Simulation summary

tetragonal SiS2 (space group I-42d), (310) surface by r²SCAN → surface energy 0.69 J/m2